Calculated properties

PBEsol on HSE06 geometries run on diamond cubic Si (Fd3̄m, No. 227), substitutional Fe impurity, charge -1, spin 5/2, about Td symmetry, nucleus: Si with 4 Si at 2.35 to 2.36 Å, 7.7 Å from the atom with the most spin, mean of 12 alike (remark: not a gapped ground state in this method; the isotropic part lacks core polarization) finished: A_iso(²⁹Si) = -1.27 MHz, ²⁹Si anisotropic hyperfine parameter b (with A∥ = a + 2b) = -0.29 MHz
DD-PBE0 on HSE06 geometries run on 3C-SiC (F-43m), B on C's site, 3C polytype, charge 0, spin 1/2, about C1 symmetry, nucleus: Si with 3 C at 1.87 to 1.88 Å and 1 B at 2.02 Å, 2.02 Å from the atom with the most spin (remark: the isotropic part lacks core polarization) finished: A_iso(²⁹Si) = -41.2 MHz, ²⁹Si anisotropic hyperfine parameter b (with A∥ = a + 2b) = -24.5 MHz